Relaxed structures from a DFT study of N on O's site at the perfect basal screw dislocation in ZnO (P63mc)

They can include metastable forms and reference structures, such as a clean host or a free molecule. Learned potentials proposed many of the starting structures, and made any amorphous part.

The defect in the dipole's cell (NO287Zn288, charge -1), relaxed in r2SCAN:
576
Lattice="16.8602 -15.5683 1.6174 16.7856 15.5684 -1.618 0 0 12.941" pbc="T T T"
O 23.573 7.446 -0.684
Zn 10.479 8.078 -0.649
O 12.346 7.465 -0.466
Zn 21.718 8.078 -0.485
O 21.716 10.069 -0.471
Zn 12.344 10.688 -0.478
O 21.688 4.917 -0.392
Zn 12.355 5.492 -0.394
O 17.954 7.493 -0.386
Zn 16.087 8.105 -0.381
O 16.089 10.081 -0.386
Zn 17.959 10.698 -0.381
O 16.09 4.888 -0.301
Zn 17.961 5.515 -0.298
O 17.956 12.675 -0.304
Zn 16.084 13.295 -0.297
O 12.334 2.271 -0.182
Zn 21.756 2.905 -0.24
O 17.94 2.297 -0.132
Zn 16.083 2.915 -0.124
O 16.143 -0.299 0.134
Zn 18.017 0.331 0.129
O 21.746 -0.341 0.196
Zn 12.389 0.31 0.197
O 3.932 2.277 0.208
Zn 30.103 2.91 0.18
O 18.012 -2.89 0.308
Zn 16.145 -2.27 0.299
Zn 23.593 0.41 0.278
O 12.395 -2.908 0.382
Zn 21.758 -2.287 0.406
O 10.543 -0.312 0.412
O 26.381 2.241 0.377
Zn 7.711 2.851 0.461
O 23.614 -2.915 0.629
Zn 10.535 -2.279 0.579
O 7.712 4.827 0.591
Zn 26.378 5.47 0.603
O 10.536 -5.501 0.673
Zn 23.62 -4.88 0.663
O 27.347 -5.519 0.949
Zn 24.515 8.068 0.932
Zn 6.794 -4.877 0.963
O 6.788 -2.891 1.008
Zn 27.344 -2.27 1.042
O 24.552 4.872 1.033
Zn 9.546 5.463 1.009
O 9.543 7.439 0.971
Zn 24.483 2.86 1.056
O 20.762 7.492 1.135
O 13.286 10.067 1.139
Zn 20.773 10.686 1.146
O 29.209 -2.912 1.237
Zn 4.925 -2.286 1.222
O 27.364 -0.316 1.216
O 13.293 4.872 1.224
Zn 20.769 5.506 1.229
O 15.15 7.481 1.238
Zn 13.282 8.094 1.153
Zn 18.899 8.104 1.232
O 18.899 10.084 1.235
Zn 15.149 10.698 1.234
Zn 6.782 0.338 1.289
O 9.485 2.234 1.256
O 18.893 4.899 1.319
Zn 15.158 5.505 1.318
O 15.15 12.672 1.32
Zn 18.898 13.29 1.315
O 4.938 -0.309 1.432
Zn 29.193 0.325 1.426
O 20.737 2.295 1.402
Zn 13.282 2.904 1.438
O 32.959 -0.301 1.488
Zn 1.179 0.319 1.494
O 15.144 2.288 1.495
Zn 18.897 2.922 1.48
O 15.192 -13.278 1.743
Zn 18.933 -12.657 1.751
O 13.338 -0.309 1.819
O 18.95 -0.295 1.752
Zn 15.203 0.319 1.75
Zn 20.826 0.349 1.787
O 29.18 2.283 1.808
Zn 4.876 2.906 1.828
O 18.95 -10.684 1.917
Zn 15.208 -10.063 1.919
O 15.204 -2.896 1.919
Zn 18.954 -2.263 1.923
O 13.347 -10.686 2.01
Zn 20.815 -10.064 2.004
O 15.209 -8.087 2
Zn 18.949 -7.465 2.008
O 18.95 -5.492 2.005
Zn 15.209 -4.87 2.005
O 20.81 -2.905 2.032
Zn 13.335 -2.28 1.996
O 24.613 -0.289 1.998
Zn 9.553 0.32 2.02
Zn 27.307 2.9 1.985
O 20.814 -8.092 2.109
Zn 13.337 -7.473 2.081
O 13.343 -5.496 2.098
Zn 20.821 -4.874 2.094
O 6.707 2.239 2.052
O 9.577 -2.899 2.201
Zn 24.561 -2.241 2.23
O 27.342 4.867 2.228
Zn 6.762 5.466 2.213
O 9.592 -8.108 2.266
Zn 24.55 -7.491 2.303
O 24.555 -5.518 2.284
Zn 9.588 -4.88 2.288
O 7.736 -5.508 2.579
Zn 26.405 -4.873 2.566
Zn 7.744 -2.264 2.631
O 10.501 4.845 2.627
Zn 23.584 5.469 2.634
O 23.573 7.462 2.555
Zn 10.478 8.085 2.586
O 26.395 -2.905 2.657
O 3.979 -2.9 2.836
Zn 26.355 0.34 2.83
O 23.536 2.266 2.826
O 21.71 4.898 2.849
Zn 12.354 5.494 2.841
O 12.343 7.467 2.77
O 17.955 7.49 2.85
Zn 21.716 8.092 2.75
O 21.717 10.077 2.765
Zn 12.343 10.692 2.757
Zn 30.138 -2.273 2.856
O 7.794 -0.289 2.864
Zn 10.48 2.885 2.875
O 16.093 4.887 2.935
Zn 17.962 5.512 2.937
Zn 16.088 8.104 2.855
O 16.09 10.08 2.85
Zn 17.96 10.699 2.854
O 17.956 12.676 2.931
Zn 16.085 13.295 2.939
O 30.154 -0.305 3.04
Zn 21.708 2.914 3.004
O 2.125 -0.304 3.108
Zn 3.989 0.325 3.057
Zn 32.011 0.321 3.107
O 12.334 2.272 3.054
O 17.952 2.297 3.104
Zn 16.092 2.914 3.111
O 17.998 -13.282 3.368
Zn 16.131 -12.657 3.359
O 16.143 -0.298 3.371
O 21.755 -0.295 3.427
Zn 12.389 0.311 3.433
Zn 18.015 0.332 3.365
O 3.932 2.277 3.442
Zn 30.117 2.914 3.417
O 16.149 -10.684 3.536
Zn 18.013 -10.059 3.535
O 18.011 -2.889 3.545
Zn 16.144 -2.27 3.535
O 21.754 -10.691 3.621
Zn 12.405 -10.069 3.628
O 18.013 -8.085 3.627
Zn 16.144 -7.463 3.616
O 16.148 -5.488 3.624
Zn 18.018 -4.862 3.621
O 12.395 -2.907 3.617
Zn 21.757 -2.262 3.638
O 10.543 -0.311 3.648
Zn 23.602 0.373 3.554
O 26.326 2.251 3.608
O 12.399 -8.09 3.7
Zn 21.76 -7.473 3.724
O 21.761 -5.499 3.715
Zn 12.398 -4.883 3.713
Zn 7.711 2.852 3.696
Zn 10.536 -2.277 3.813
O 7.712 4.829 3.825
Zn 26.374 5.479 3.837
O 23.613 -8.125 3.923
Zn 10.528 -7.482 3.883
O 10.536 -5.499 3.909
Zn 23.621 -4.856 3.896
O 23.614 -2.884 3.86
O 27.345 -5.51 4.184
Zn 6.796 -4.872 4.195
O 6.788 -2.888 4.242
Zn 9.545 5.469 4.243
O 9.54 7.445 4.205
Zn 24.517 8.087 4.169
Zn 27.342 -2.26 4.273
O 24.543 4.862 4.263
O 27.357 -0.3 4.443
Zn 24.544 2.878 4.386
O 20.764 7.49 4.368
Zn 13.281 8.097 4.387
O 13.285 10.071 4.374
Zn 20.772 10.693 4.382
O 29.204 -2.906 4.472
Zn 4.925 -2.285 4.456
Zn 6.782 0.339 4.524
O 9.484 2.234 4.491
O 13.293 4.873 4.459
Zn 20.772 5.51 4.464
O 15.149 7.481 4.472
Zn 18.899 8.104 4.466
O 18.901 10.083 4.471
Zn 15.149 10.699 4.468
O 20.754 2.299 4.643
O 18.9 4.897 4.553
Zn 15.158 5.506 4.552
O 15.147 12.673 4.554
Zn 18.897 13.292 4.55
O 4.938 -0.308 4.666
O 32.958 -0.301 4.724
Zn 1.179 0.319 4.728
Zn 29.197 0.323 4.658
O 15.147 2.288 4.729
Zn 13.284 2.905 4.672
Zn 18.901 2.921 4.718
O 15.2 -13.279 4.981
Zn 18.934 -12.655 4.985
O 18.954 -0.291 4.987
Zn 15.203 0.32 4.987
Zn 20.824 0.35 5.038
O 29.173 2.284 5.035
O 13.339 -0.308 5.054
Zn 4.877 2.907 5.062
O 13.352 -10.685 5.247
O 18.951 -10.683 5.152
Zn 15.213 -10.061 5.154
Zn 20.816 -10.06 5.239
O 15.21 -8.085 5.235
Zn 18.951 -7.459 5.243
O 18.954 -5.485 5.24
Zn 15.21 -4.869 5.24
O 15.205 -2.894 5.155
Zn 13.335 -2.279 5.232
Zn 18.953 -2.261 5.16
O 24.606 -0.268 5.244
Zn 27.314 2.905 5.211
O 20.815 -8.088 5.343
Zn 13.339 -7.471 5.316
O 13.344 -5.494 5.333
Zn 20.824 -4.862 5.329
O 20.816 -2.888 5.264
Zn 9.553 0.321 5.256
O 6.707 2.239 5.286
O 9.577 -2.894 5.436
Zn 6.761 5.469 5.446
O 9.588 -8.104 5.501
Zn 24.549 -7.479 5.537
O 24.553 -5.504 5.517
Zn 9.591 -4.874 5.523
Zn 24.561 -2.234 5.47
O 27.339 4.87 5.456
O 7.737 -5.496 5.815
Zn 26.405 -4.863 5.801
O 23.572 7.47 5.786
Zn 10.477 8.09 5.821
O 26.394 -2.891 5.89
Zn 7.744 -2.262 5.866
O 10.5 4.846 5.86
Zn 23.58 5.484 5.868
O 23.536 2.266 6.031
O 12.341 7.469 6.005
Zn 21.715 8.097 5.985
O 21.716 10.081 5.999
Zn 12.342 10.695 5.993
O 3.979 -2.895 6.071
Zn 30.135 -2.271 6.092
O 7.794 -0.287 6.099
Zn 26.364 0.346 6.069
Zn 10.48 2.886 6.109
O 21.711 4.9 6.083
Zn 12.352 5.496 6.075
O 17.956 7.49 6.082
Zn 16.088 8.105 6.089
O 16.09 10.081 6.084
Zn 17.96 10.7 6.088
O 16.094 4.887 6.168
Zn 17.963 5.513 6.169
O 17.956 12.677 6.166
Zn 16.084 13.296 6.173
O 2.125 -0.303 6.343
O 30.15 -0.302 6.274
Zn 3.989 0.326 6.291
Zn 32.009 0.321 6.343
O 12.333 2.272 6.286
O 17.956 2.298 6.337
Zn 16.093 2.914 6.345
Zn 21.708 2.921 6.26
O 18.001 -13.282 6.603
Zn 16.135 -12.655 6.597
O 16.147 -0.297 6.606
Zn 18.018 0.333 6.604
Zn 30.115 2.914 6.649
O 21.763 -0.286 6.668
Zn 12.389 0.312 6.668
O 3.933 2.278 6.677
O 16.151 -10.683 6.772
Zn 18.015 -10.057 6.77
O 18.013 -2.886 6.781
Zn 16.144 -2.269 6.771
Zn 23.609 0.376 6.83
O 26.32 2.261 6.823
O 21.754 -10.69 6.854
Zn 12.405 -10.065 6.861
O 12.398 -8.087 6.934
O 18.014 -8.083 6.861
Zn 16.146 -7.461 6.852
O 16.15 -5.486 6.859
O 21.761 -5.491 6.949
Zn 12.399 -4.881 6.948
Zn 18.019 -4.859 6.857
O 12.395 -2.906 6.852
Zn 21.758 -2.256 6.88
O 10.543 -0.309 6.883
Zn 7.711 2.852 6.93
Zn 21.759 -7.467 6.959
Zn 10.536 -2.275 7.049
Zn 10.529 -7.478 7.118
O 10.536 -5.496 7.144
Zn 23.622 -4.848 7.134
O 23.617 -2.875 7.098
O 7.711 4.828 7.059
Zn 26.376 5.484 7.071
O 23.612 -8.123 7.154
O 27.343 -5.504 7.417
Zn 6.795 -4.866 7.432
O 9.541 7.442 7.438
Zn 24.516 8.089 7.406
O 6.788 -2.883 7.478
Zn 27.338 -2.256 7.515
O 24.542 4.868 7.483
Zn 9.545 5.466 7.477
Zn 24.545 2.886 7.616
O 20.763 7.492 7.599
Zn 13.28 8.098 7.622
O 13.285 10.071 7.607
Zn 20.771 10.694 7.618
O 29.2 -2.902 7.707
Zn 4.924 -2.282 7.692
O 27.351 -0.294 7.682
O 9.484 2.234 7.725
O 13.291 4.873 7.691
Zn 20.769 5.512 7.7
O 15.148 7.482 7.705
Zn 18.898 8.106 7.701
O 18.9 10.085 7.705
Zn 15.149 10.7 7.703
Zn 6.782 0.339 7.759
O 18.897 4.899 7.787
Zn 15.156 5.507 7.784
O 15.148 12.674 7.789
Zn 18.896 13.292 7.785
O 4.938 -0.306 7.902
Zn 29.193 0.324 7.897
O 20.75 2.3 7.877
Zn 13.281 2.905 7.905
O 32.958 -0.3 7.957
Zn 1.179 0.32 7.963
O 15.143 2.288 7.958
Zn 18.899 2.922 7.958
O 15.197 -13.279 8.213
Zn 18.935 -12.656 8.221
O 18.96 -0.288 8.224
Zn 15.204 0.32 8.222
O 13.339 -0.308 8.289
Zn 20.832 0.355 8.288
O 29.17 2.286 8.265
Zn 4.876 2.906 8.297
O 18.951 -10.684 8.387
Zn 15.212 -10.06 8.389
O 15.204 -2.894 8.39
Zn 18.954 -2.258 8.398
Zn 27.309 2.904 8.446
O 13.351 -10.684 8.479
Zn 20.816 -10.062 8.472
O 15.209 -8.084 8.469
Zn 18.951 -7.459 8.478
O 18.955 -5.485 8.475
Zn 15.21 -4.868 8.476
O 20.817 -2.886 8.5
Zn 13.335 -2.279 8.468
O 24.599 -0.263 8.496
Zn 9.552 0.321 8.491
O 6.707 2.24 8.522
O 20.814 -8.091 8.574
Zn 13.339 -7.469 8.552
O 13.344 -5.493 8.568
Zn 20.824 -4.859 8.567
O 9.588 -8.101 8.734
O 24.556 -5.511 8.746
O 9.577 -2.893 8.671
Zn 24.554 -2.225 8.722
O 27.34 4.872 8.685
Zn 6.761 5.464 8.681
Zn 24.55 -7.485 8.77
Zn 9.591 -4.873 8.759
O 7.736 -5.494 9.049
Zn 26.403 -4.861 9.038
O 23.57 7.469 9.017
O 26.391 -2.89 9.129
Zn 7.744 -2.262 9.104
O 10.5 4.845 9.095
Zn 23.578 5.478 9.101
Zn 10.478 8.082 9.053
O 23.532 2.279 9.213
O 12.344 7.466 9.239
Zn 21.714 8.096 9.219
O 21.715 10.081 9.234
Zn 12.342 10.695 9.227
O 3.979 -2.894 9.307
Zn 30.135 -2.269 9.328
O 7.793 -0.286 9.335
Zn 26.357 0.348 9.322
Zn 10.479 2.885 9.344
O 21.705 4.901 9.315
Zn 12.354 5.493 9.31
O 17.953 7.493 9.316
Zn 16.086 8.106 9.324
O 16.089 10.082 9.319
Zn 17.959 10.7 9.324
O 16.088 4.889 9.401
Zn 17.957 5.516 9.401
O 17.956 12.677 9.401
Zn 16.084 13.296 9.408
O 30.154 -0.301 9.507
Zn 3.988 0.326 9.528
O 12.333 2.272 9.522
Zn 21.71 2.919 9.505
O 2.124 -0.302 9.578
Zn 32.011 0.322 9.577
O 17.938 2.298 9.565
Zn 16.082 2.916 9.578
O 17.999 -13.282 9.837
Zn 16.133 -12.655 9.831
O 16.146 -0.297 9.841
Zn 18.02 0.335 9.841
O 21.776 -0.282 9.91
Zn 12.389 0.311 9.903
O 3.932 2.277 9.913
Zn 30.11 2.915 9.883
O 16.149 -10.683 10.007
Zn 18.014 -10.059 10.004
O 18.012 -2.888 10.016
Zn 16.145 -2.268 10.007
O 26.318 2.266 10.046
O 21.753 -10.691 10.09
Zn 12.404 -10.065 10.095
O 18.013 -8.086 10.095
Zn 16.145 -7.462 10.087
O 16.149 -5.487 10.094
Zn 18.018 -4.86 10.093
O 12.395 -2.907 10.088
Zn 21.76 -2.249 10.119
O 10.543 -0.311 10.118
Zn 23.618 0.413 10.107
O 12.399 -8.087 10.168
Zn 21.757 -7.48 10.192
O 21.756 -5.508 10.18
Zn 12.399 -4.882 10.184
Zn 7.711 2.851 10.166
O 23.605 -2.907 10.325
Zn 10.535 -2.277 10.286
O 7.712 4.827 10.295
Zn 26.372 5.474 10.305
O 23.613 -8.128 10.388
Zn 10.529 -7.48 10.355
O 10.536 -5.497 10.378
Zn 23.617 -4.872 10.365
O 27.346 -5.513 10.646
Zn 24.514 8.071 10.644
Zn 6.795 -4.87 10.671
O 6.788 -2.886 10.714
O 24.543 4.875 10.703
Zn 9.546 5.463 10.713
O 9.543 7.44 10.674
Zn 27.339 -2.251 10.754
O 20.76 7.496 10.832
O 13.285 10.068 10.841
O 29.203 -2.904 10.942
Zn 4.924 -2.285 10.929
O 27.369 -0.293 10.918
Zn 24.505 2.865 10.881
O 13.292 4.872 10.928
Zn 20.762 5.512 10.932
O 15.149 7.481 10.942
Zn 13.281 8.095 10.857
Zn 18.896 8.105 10.936
O 18.898 10.085 10.941
Zn 15.148 10.699 10.938
Zn 20.773 10.687 10.856
Zn 6.782 0.338 10.995
O 9.484 2.234 10.961
O 18.885 4.907 11.019
Zn 15.157 5.506 11.022
O 15.148 12.673 11.024
Zn 18.897 13.29 11.021
O 4.937 -0.308 11.138
Zn 29.201 0.33 11.133
O 20.705 2.302 11.09
Zn 13.28 2.904 11.142
O 32.957 -0.3 11.193
Zn 1.178 0.319 11.2
O 15.142 2.288 11.197
Zn 18.875 2.931 11.188
O 15.194 -13.277 11.447
Zn 18.933 -12.657 11.457
O 13.338 -0.309 11.524
O 18.959 -0.291 11.457
Zn 15.203 0.32 11.456
Zn 20.836 0.37 11.525
O 29.17 2.291 11.499
Zn 4.876 2.905 11.534
O 18.949 -10.685 11.623
Zn 15.211 -10.061 11.625
O 15.204 -2.896 11.625
Zn 18.959 -2.259 11.631
O 13.349 -10.683 11.713
Zn 20.815 -10.066 11.709
O 15.209 -8.085 11.705
Zn 18.949 -7.465 11.713
O 18.949 -5.493 11.71
Zn 15.209 -4.87 11.711
O 20.812 -2.908 11.725
Zn 13.335 -2.28 11.703
O 24.656 -0.357 11.693
Zn 9.552 0.32 11.726
Zn 27.292 2.89 11.68
O 20.813 -8.095 11.812
Zn 13.338 -7.473 11.788
O 13.344 -5.496 11.803
Zn 20.821 -4.875 11.797
O 6.707 2.239 11.758
O 9.576 -2.898 11.907
Zn 24.565 -2.285 11.947
O 27.336 4.865 11.923
Zn 6.762 5.463 11.918
O 9.59 -8.104 11.969
Zn 24.55 -7.493 12.006
O 24.555 -5.52 11.983
Zn 9.588 -4.88 11.995
O 7.735 -5.506 12.285
Zn 26.409 -4.884 12.271
Zn 7.744 -2.264 12.339
O 10.501 4.844 12.332
Zn 23.579 5.437 12.337
O 26.41 -2.921 12.364
N 23.528 2.217 12.436
O 3.979 -2.899 12.543
Zn 30.136 -2.27 12.562
O 7.793 -0.288 12.571
Zn 26.348 0.342 12.557
Zn 10.48 2.884 12.58
O 30.154 -0.302 12.746
O 2.124 -0.304 12.814
Zn 3.988 0.325 12.763
Zn 32.011 0.322 12.814
O 17.997 -13.282 13.074
Zn 16.129 -12.657 13.067
O 16.148 -10.684 13.242
Zn 18.012 -10.061 13.241
O 21.753 -10.692 13.327
Zn 12.399 -10.072 13.331
O 18.012 -8.088 13.332
Zn 16.144 -7.464 13.323
O 16.148 -5.489 13.33
Zn 18.018 -4.863 13.326
O 12.399 -8.092 13.405
Zn 21.758 -7.48 13.429
O 21.756 -5.508 13.418
Zn 12.398 -4.884 13.419
O 23.613 -8.129 13.627
Zn 10.528 -7.485 13.589
